First-principles data

Task: estimate the DFT (r2SCAN) result for the Sn10Y11(001) surface (I4/mmm) (terminated by a half-occupied layer of Y over Sn and, on the other side, terminated by a half-occupied layer of Y over Y4Sn8).
Answer: mean surface energy γ 1.05 J/m² and average of the principal surface stresses (mean of both faces, tension positive) 0.8 N/m

Task: estimate the r2SCAN+rVV10 result for the Cu2SiTe3(011) surface (Imm2) (terminated by Te over Si and, on the other side, terminated by Cu over Te and Cu).
Answer: mean surface energy γ 0.57 J/m² and average of the principal surface stresses (mean of both faces, tension positive) 0.0 N/m

Q: What does DFT (r2SCAN) give for the In2Mg5(010) surface (Ibam) (terminated by Mg over Mg and In and, on the other side, terminated by Mg over In)?
A: The mean surface energy γ is 0.72 J/m² and the average of the principal surface stresses (mean of both faces, tension positive) is 0.6 N/m.

Task: estimate the DFT (r2SCAN) result for the (010) face of dyscrasite (Ag3Sb) (Pmm2) (terminated by 2 Ag over AgSb and, on the other side, terminated by AgSb over 2 Ag).
Answer: mean surface energy γ 0.70 J/m² and average of the principal surface stresses (mean of both faces, tension positive) 2.2 N/m

Q: What does DFT (r2SCAN) give for the Al18Mo2Mg3(100) surface (Fd-3m) (terminated by Mg (out of MgAl4) over 4 Al and, on the other side, terminated by 2 Al over 4 Al (out of MgAl4) and 2 Al)?
A: The mean surface energy γ is 1.17 J/m² and the average of the principal surface stresses (mean of both faces, tension positive) is 2.4 N/m.

Q: What does DFT (r2SCAN) give for the (0001) surface of Li3Ga2 (R-3m) (ending in Li over Li and Ga and, on the other side, ending in Li over Ga)?
A: The mean surface energy γ is 0.66 J/m² and the average of the principal surface stresses (mean of both faces, tension positive) is 0.6 N/m.

Task: estimate the DFT (r2SCAN) result for the (100) surface of MgCu2 (Fd-3m) (ending in Mg over 2 Cu and, on the other side, ending in 2 Cu over Mg).
Answer: mean surface energy γ 1.47 J/m² and average of the principal surface stresses (mean of both faces, tension positive) 0.8 N/m

Task: estimate the DFT (r2SCAN) result for the (111) surface of FeGa3 (P42/mnm) (ending in 2 Ga over Fe and, on the other side, ending in Ga over 2 Ga).
Answer: mean surface energy γ 1.39 J/m² and average of the principal surface stresses (mean of both faces, tension positive) 1.7 N/m